First-principles data

Task: estimate the DFT-r2SCAN result for Ti substituting for V in NbVAl6 (P4/mmm) (1 in 4).
Answer: DOS within ~0.4 eV of E$_F$ 0.235 states/eV per atom

Q: What does GAM give for a Cl-on-Se substitution (Cl$_\text{Se}$) (next to 1 Mo and 2 V) in orthorhombic MoVSe$_4$ (Pmma) (12.5% Cl-doped)?
A: The DOS within ~0.4 eV of E$_F$ is 0.359 states/eV per atom, the spin polarization near the Fermi level is -13.67 %, the net spin magnetisation per cell is 0.685 μ_B and the highest spin magnetic moment among all atomic sites is 0.736 μ_B.

Q: What does DFT-PBEsol give for a Ta-on-W substitution (Ta$_\text{W}$) in tetragonal ordered W$_{0.5}$Mo$_{0.5}$Pd$_2$ (P4/mmm) (1 of 9 replaced)?
A: The DOS within ~0.4 eV of E$_F$ is 0.732 states/eV per atom.

Task: estimate the DFT (LDA) result for a neutral Pt monovacancy (V$_\text{Pt}$) in tetragonal NbRh$_2$Pt (P4/mmm) (32-atom simulation cell).
Answer: DOS within ~0.4 eV of E$_F$ 0.615 states/eV per atom

Task: estimate the DFT-HSE06 result for a Ga-on-B substitution (Ga$_\text{B}$) (next to 5 B and 1 C) in rhombohedral B$_{13}$C$_2$ (1 of 52 replaced).
Answer: DOS within ~0.4 eV of E$_F$ 0.086 states/eV per atom

Q: What does DFT-r2SCAN give for a Ru-on-Fe substitution (Ru$_\text{Fe}$) in L21 FeCo$_2$Ga (1 of 8 replaced)?
A: The DOS within ~0.4 eV of E$_F$ is 0.449 states/eV per atom, the spin polarization near the Fermi level is -17.16 %, the net spin magnetisation per cell is 41.11 μ_B and the highest spin magnetic moment among all atomic sites is 2.976 μ_B.

Q: What does DFT-r2SCAN give for a neutral Ca antisite on the Ga site (Ca$_\text{Ga}$) in trigonal BaCaPt$_2$Ga$_2$ (P$\bar{3}$m1) (24-atom simulation cell)?
A: The DOS within ~0.4 eV of E$_F$ is 0.560 states/eV per atom.

Q: What does DFT-PBEsol give for tetragonal La$_2$Pt$_4$Al$_3$Sn (P$\bar{4}$m2)?
A: The DOS within ~0.4 eV of E$_F$ is 0.586 states/eV per atom.

Q: What does mBEEF give for a Fe-on-Al substitution (Fe$_\text{Al}$) in 211 MAX phase Nb$_2$AlC (25% Fe-doped)?
A: The DOS within ~0.4 eV of E$_F$ is 0.406 states/eV per atom, the spin polarization near the Fermi level is -4.74 %, the net spin magnetisation per cell is 1.779 μ_B and the highest spin magnetic moment among all atomic sites is 2.476 μ_B.

Q: What does DFT-PBEsol give for a Mo-on-Ti substitution (Mo$_\text{Ti}$) (6-fold site) in orthorhombic Ti$_3$Fe$_4$P$_4$ (Immm) (1 of 9 replaced)?
A: The DOS within ~0.4 eV of E$_F$ is 0.700 states/eV per atom.

Task: estimate the DFT-HSE06 result for rhombohedral Sc$_4$IrCu$_2$Zn (R$\bar{3}$m).
Answer: DOS within ~0.4 eV of E$_F$ 0.509 states/eV per atom

Q: What does SOGGA give for a Ga-on-Zn substitution (Ga$_\text{Zn}$) in monoclinic La$_6$Ru$_2$Zn (C2/m) (1 of 4 replaced)?
A: The DOS within ~0.4 eV of E$_F$ is 1.015 states/eV per atom.